At the r2SCAN ΔSCF level, a Si atom (bonded to 3 O at 1.64 to 1.70 Å and 1 N at 1.74 Å; bonded to the added N; 3.0 Å into the amorphous SiO2 from the electrode's outer plane) at N on O's site (1.5 Å outside the electrode's outer plane) in a stack of sandwich of non-crystalline SiO₂ between molybdenum (110) slabs enriched in oxygen by 1.8 atoms per nm² (remark: atoms' shifts narrowly missed their lab check; one small model of the interface; the stack has a lower, rebuilt form; the oxide's binding energies are probably too high) shows a Si 2p CEBE (zero at E_F, scale calibrated to one measured line) of 102.57 eV.

According to r2SCAN ΔSCF, a Si atom (bonded to 1 H at 1.50 Å and 3 O at 1.60 to 1.71 Å; bonded to the added H; 2.6 Å into the amorphous SiO2 from the electrode's outer plane) at H on O's site (2.0 Å into the amorphous SiO2 from the electrode's outer plane) in a stack of amorphous SiO2 between TiN(001) electrodes with 1.7 more O per nm² (remark: atoms' shifts narrowly missed their lab check; one small model of the interface; the oxide's binding energies are probably too high) has a Si 2p CEBE (zero at E_F, scale calibrated to one measured line) of 102.93 eV.